| formula | space group | system | method | result |
|---|---|---|---|---|
| LaYPt$_4$Si$_4$ | Cmmm | - | DFT (PBE) | DOS within ~0.4 eV of E$_F$ 0.353 states/eV per atom |
| C | R-3m | sheet, 4 layers | DFT-LDA | energy of cleavage 0.17 J m-2 |